First-principles data

Calculations on Pd_{Ta} in ferroelectric LiTaO3 with HSE06 yield a shortest Pd–O separation, defect charge +2 of 1.95 Å, a magnitude of the Pd displacement from its lattice site for defect charge +2 of 0.18 Å, a shortest Pd–O separation, defect charge +1 of 1.94 Å, a magnitude of the Pd displacement from its lattice site for defect charge +1 of 0.15 Å, a shortest Pd–O separation, defect charge 0 of 1.93 Å and a magnitude of the Pd displacement from its lattice site for defect charge 0 of 0.12 Å. Calculations on SiHCl2 on Co/Si-terminated CoSi(100) with preadsorbed acac (2.6 nm⁻²) (1.56 nm² cell, acac: acetylacetonate) with r²SCAN+rVV10//rev-vdW-DF2 (remark: the same calculation in rev-vdW-DF2 missed its lab check on clean surfaces; the slab's lower magnetic state isn't used) yield a ΔE_f (vs. HCl(g), SiH4(g), H2(g)) of -2.75 eV. Calculations on a freestanding 5.01 nm (100) film of Ir in Fm-3m, No. 225 (thickness of 26 atomic planes) with PBEsol on rescaled r²SCAN geometries yield a N(E_F) of 0.951 states/(eV atom). Calculations on the gas-phase ligand exchange W(CH3)3Br2 + Al(CH3)3 → W(CH3)4Br + Al(CH3)2Br with PW6B95-D3(BJ)//ωB97X-D3(BJ) (remark: not checked against measurements; strong spin-orbit coupling is left out) yield an enthalpy of TS 1 of 2 at 298 K relative to the separated reactants, doublet surface of -16.3 kJ mol⁻¹. With r²SCAN, we obtain for In2O3 (Ia-3) with Si on 1.56% of the In sites (4.8×10²⁰ cm⁻³) (periodic array of neutral dopants, site beside 6 O, at the undoped r2SCAN lattice, site symmetry -3, no spin-orbit coupling) (remark: not checked against measurements; another form is close in energy, and other methods may prefer it) a Fermi level position with respect to the conduction band edge (E_F − E_c) of 0.845 eV. With HSE06, we obtain for Cr_{Zr} in monoclinic ZrO2 (charge -1, spin 3/2, about C1 symmetry, nucleus: Zr with 7 O at 2.05 to 2.31 Å, 3.3 Å from the atom with the most spin) (remark: not checked against measurements) a C_Q(⁹¹Zr) of -28.5 MHz and a quadrupolar asymmetry parameter η_Q of 0.03. Calculations on the removal of one surface atom as CoCl3(g) on CoSi2(111) with Si–Co–Si trilayer termination and 8.2 Cl atoms nm⁻² adsorbed on the initially clean surface (cell area 1.10 nm²) with RPBE//r²SCAN+rVV10 (remark: not checked against measurements; an upper bound) yield an E_rem, lowest value among the sites found, any ligands sourced from the surface of 5.31 eV. Calculations on the formation of [Ga(C9H6NO)(H2O)4]²⁺ and 2 H2O from [Ga(H2O)6]³⁺ and C9H6NO⁻ in aqueous solution (ligand, in any protonation state: 8-hydroxyquinolinate) with PBE0-D3(BJ)/SMD//B3LYP-D4 with 12 explicit outer waters (remark: the same calculation in ωB97M-V/SMD missed its lab check; the method's mean absolute error on like measurements is 3.3 log units) yield a log K for binding at 25 °C of 15.3. Calculations on a surface Ru atom (bonded to 9 Ru, and to O and C of the adsorbate; level with the adsorbate-free surface's top heavy atom; one of 4 alike) beside intact adsorbed dicobalt hexacarbonyl tert-butylacetylene on bare Ru(0001) (coverage 0.63 per nm²) with r²SCAN+rVV10 (remark: partly dissociated, with a bond stretched by over 18%) yield a shortest Ru-Ru bond distance of 2.56 Å, a max. Ru-Ru bond distance of 2.77 Å, a Ru–O(ads) bond length of 2.15 Å and a Ru–C(ads) bond length of 2.16 Å. Calculations on H3PO4-induced splitting of ZrF3-OZr(OH)3 (ZrO2 model cluster) at its Zr–O bond under aqueous conditions (3 additional explicit H₂O, etchant at 1 mol L⁻¹, path starting with binding of the new group at the metal center) with B3LYP-D4/C-PCM (remark: this method missed its lab check; the metal has fewer neighbors than in many solids, so may react far more easily than its film; the metal may hold too few waters; ωB97M-V's barriers on metals are below measured ones; forms with a further bridge, which can be much lower, were left out) yield a free energy difference at 25 °C between the two points that fix the ωB97M-V barrier (upper minus lower) of 52.0 kJ mol⁻¹. Calculations on the reactant complex of the gas-phase protolysis Hf(OH)3I + H2O → Hf(OH)4 + HI (singlet) with ωB97X-D3(BJ) yield a relative entropy at 298 K and 1 bar (vs. separated reactants) of -141.4 J/(mol K) and a net charge of the first reactant fragment from Hirshfeld population analysis of -0.18 e. With r²SCAN+rVV10, we obtain for zinc blende AlN with Li on 4.17% of the cation sites and Si on 8.33% of the cation sites (stress-free, one quasi-random Al42Si4Li2N48 cell) (remark: not checked against measurements) an energy above the wurtzite phase of 75.7 meV per formula unit. Calculations on wurtzite-structure AlN containing 8.33 at.% magnesium and 8.33 at.% tin relative to total cations (stress-free, one Al40Mg4Sn4N48 SQS, homogeneous ferroelectric reversal along the path through the layered-hexagonal nonpolar reference) with r²SCAN+rVV10 (remark: not checked against measurements) yield an energy barrier to polarisation reversal, ΔE_b of 216.4 meV per formula unit, an energy of the switched state relative to the initial state, with the dopant sites unchanged of 1.5 meV per formula unit and a c-axis spontaneous polarization, half the polarization change on switching of 129.9 μC/cm². With r²SCAN+rVV10, we obtain for a free-standing (011) film of 8 cation layers cut from monoclinic (P21/c) Hf0.5Zr0.5O2 (Hf and Zr in alternate planes, with 1 × (O added as a peroxide) on each face per 38 Å² cell) (remark: not checked against measurements) a layer-averaged cation Bader charge (cation layer 1, numbered from the side with the higher vacuum level) of 2.60 e, a layer-averaged cation Bader charge (cation layer 2, numbered from the side with the higher vacuum level) of 2.64 e, a layer-averaged cation Bader charge (cation layer 3, numbered from the side with the higher vacuum level) of 2.66 e, a layer-averaged cation Bader charge (cation layer 4, numbered from the side with the higher vacuum level) of 2.66 e, a layer-averaged cation Bader charge (cation layer 5, numbered from the side with the higher vacuum level) of 2.66 e and a layer-averaged cation Bader charge (cation layer 6, numbered from the side with the higher vacuum level) of 2.67 e. With r²SCAN+rVV10, we obtain for a supported Pd_4 cluster on bare ZrN(100) (not reacted with the substrate) (remark: this method missed its lab check; the program warned about an electronic state; the flat form isn't level) an energy of the heaped or upright form relative to the flat-lying form of -0.19 eV. Calculations on the band of the Si-O stretch of O bonded to Hf and Si (mixed with the Hf-O stretch of O bonded to Hf and Si; one mode per cell) at the reacting site before the step O-HfBr3* + H → O-HfBr2* + HBr (earlier: HfBr4 binds at O-H and loses Br as HBr) on (101)-oriented alpha-cristobalite SiO2 with 4.9 Q3 Si-OH surface sites per nm² (simulation cell of 1.6 nm²) with rev-vdW-DF2 (remark: not checked against measurements) yield an IR band intensity per simulation cell (electric field along the surface normal) of 380 km/mol. With PBEsol ΔSCF on r²SCAN+rVV10 geometries, we obtain for a surface O atom (bonded to H and Hf, and to In of the adsorbate; 0.1 Å above the adsorbate-free surface's top heavy atom) beside the adsorbed product of the step O-H* + InMe3 → O-InMe2* + CH4 on hydroxylated monoclinic HfO2(-111), with 2.3 terminal OH and 2.3 bridging OH per nm² (coverage 0.76 per nm²) (remark: its lab check passed, but had no case like this; the product may have lower forms) an O 1s binding energy (referenced to the vacuum level of the adsorbate-free surface, calibrated to one measured line) of 536.58 eV and a ΔE_B(O 1s) relative to the substrate line of 1.24 eV. With HSE06, we obtain for the B_{Si}–Hf_{Si} center in beta-Si3N4 in P63/m, No. 176 (charge 0, spin 1/2, about Cs symmetry, nucleus: B with 4 N at 1.56 to 1.69 Å, part of the defect, 1.59 Å from the atom with the most spin) (remark: in a test radical the isotropic part was over 25% off the all-electron value) an isotropic hyperfine parameter a for ¹¹B of -17.7 MHz and a dipolar hyperfine coupling T of ¹¹B (A∥ = a_iso + 2T) of 2.07 MHz. With r²SCAN, we obtain for Si2 W1 in I4/mmm, No. 139 (C11b, tension ∥ [111], all other σ_ij = 0) (remark: past the first instability in r2SCAN) a true stress σ at a tensile strain of 19.7% of 39.8 GPa and a true stress σ at a tensile strain of 20% of 40.3 GPa. Calculations on the gas-phase dissociation Cu(nacnac)(OH2) → Cu(OH2) + nacnac (nacnac: N,N'-dimethyl-2,4-pentanediiminato) with B2GP-PLYP-D3(BJ)//ωB97X-D3(BJ) (remark: not checked against measurements; spin-contaminated) yield an energy required to break the bond at T = 0 K of 3.95 eV. With optB86b-vdW, we obtain for a 5-layer stack of InSe in AbbA CaaC AbbA BccB CaaC stacking (sites labeled bottom to top, uppercase for anions and lowercase for cations) (remark: not checked against measurements; sensitive to the choice of valence shells) a layer-layer binding energy per vdW interface of 18.83 meV Å⁻². With HSE06 + transition-state theory with a kT/h prefactor, we obtain for a Ge3≡Ge• dangling bond near the GeO2/Ge(001) interface (1.5 Å into the Ge from interface 2, total charge 0, reaction: Ge-H + HF → Ge-F + H2) (remark: one path at one site in one model; the reactants have a lower arrangement; not checked against measurements) a log10(k_f/s⁻¹) with zero-point energy correction at 125 °C of -8.3 and a log10(k_f/s⁻¹) with zero-point energy correction at 400 °C of 0.6. With HSE06, we obtain for the B_{Si}–N_{O} center in hafnon (HfSiO4) (charge -1, spin 1/2, about Cs symmetry, nucleus: B with 3 O at 1.50 to 1.51 Å and 1 N at 1.55 Å, part of the defect, 1.55 Å from the atom with the most spin) (remark: in a test radical the isotropic part was over 25% off the all-electron value) an isotropic hyperfine parameter a for ¹¹B of -22.6 MHz and a dipolar hyperfine coupling T of ¹¹B (A∥ = a_iso + 2T) of 2.99 MHz. Calculations on Zn on Si's site next to interstitial Ni in diamond cubic Si in Fd-3m (charge 0, spin 1, about C3v symmetry, nucleus: Ni with 1 Zn at 2.30 Å and 6 Si at 2.48 to 2.59 Å, part of the defect and with the most spin) with HSE06 (remark: transition-metal guests' couplings missed their lab check; the ground state is unsure; much of the isotropic part may be the PAW potential's error; the orbital term is left out, and may be large) yield a ⁶¹Ni principal hyperfine coupling constant of smallest magnitude of 22.6 MHz, a ⁶¹Ni A-tensor principal value (middle by magnitude) of 52.2 MHz, a largest-magnitude principal value of the ⁶¹Ni hyperfine tensor of 52.2 MHz and a core-electron contribution to the isotropic hyperfine constant A_iso of nickel-61 of 39.7 MHz. Calculations on an O atom (bonded to 1 In, 1 Ga and 1 Zn; 3.55 Å from the defect) at interstitial H (charge +1; as a hydroxyl; nearest metals Ga at 2.5 Å, Ga at 2.5 Å, In at 2.8 Å, In at 2.8 Å and Ga at 3.2 Å) in amorphous InGaZnO4 with r²SCAN (remark: such values missed their lab check; a learned potential made the glass; includes a lasting rearrangement of the glass) yield a ¹⁷O quadrupole coupling constant (C_Q) of 6.05 MHz and a η_Q of 0.39. Calculations on Ag_{Ti} in tetragonal SrTiO3 in I4/mcm, No. 140 (spin state with total moment 2 μB for defect charge -1 and 1 μB for defect charge -2) with DD-r²SCAN + one-dimensional multiphonon theory with HSE06 coupling (remark: depends on the cell's size; may include a distortion of the host itself; other routes probably dominate; depends on where the coupling is taken; such values missed their lab check badly, and real capture can be far faster) yield a direct multiphonon-emission cross section for valence-band hole capture at 300 K, q = -2 of 8e-18 cm². With HISS, we obtain for an H-decorated V_Si near the Si3N4/Si(001) interface (distance from interface 1 into the Si: 3.8 Å) (remark: one site in one model; the defect moves or rebonds away from this site; includes a wider rearrangement of the stack; its rebonding leaves an atom further out short of a bond; a broken-symmetry spin state; not checked against measurements) a binding energy of H relative to a free H atom (positive if bound), charge state -1 before and after binding of 2.36 eV. Calculations on the etch step *NH + HF(g) → F (on 1 W) + *NH-H (HF splitting its H-F bond; once the site has reacted with 1 HF) on bare tetragonal W2N(001), of the β-Mo2N type (1.46 nm² cell) with rev-vdW-DF2//r²SCAN+rVV10 (remark: not checked against measurements; a higher saddle may lie on the way; its electronic state is in doubt; the saddle covers only a later part of the step; the surface is metastable, as it has a lower form) yield an intrinsic barrier from the adsorbed state of 0.32 eV and a relative energy of the transition state, with the separated reactants as zero of -0.35 eV. Calculations on AlCl2* → AlCl* + Cl* on Al/Cu-terminated θ-CuAl2(101) with RPBE//rev-vdW-DF2 yield an activation barrier relative to the adsorbed reactant of 0.30 eV. Calculations on vacancy-mediated gallium diffusion in Ni3 Si1 in Pm-3m, No. 221 (substitutional on the Ni site, paired with V_Ni) with RPBE on r²SCAN geometries (remark: not checked against measurements) yield a solute–vacancy binding energy (positive = attractive) of 0.21 eV. Calculations on interstitial Fe in a-SiCN:H with 39 at.% H (averaged over the lowest-energy site in each cell) with r²SCAN+rVV10 on r²SCAN geometries (remark: not checked against measurements; the glass is a bond-switching model) yield an ε(2+/+) − E_v of 0.78 eV, an ε(+/0) − E_v of 1.27 eV and an acceptor ionization energy (0/-) of 2.57 eV. With r²SCAN+rVV10//rev-vdW-DF2, we obtain for cleavage of SiH2I2* into SiH2I* + I* on a NiSi2(111) slab terminated by Si and pre-covered by 1.7 PF3 per nm² (A = 1.15 nm²) (remark: the same calculation in rev-vdW-DF2 missed its lab check on clean surfaces' barriers; only an estimate, as no saddle converged; it binds differently on the clean surface) a coverage-induced shift of the transition-state energy from its clean-surface value, both relative to the gas phase of -0.14 eV.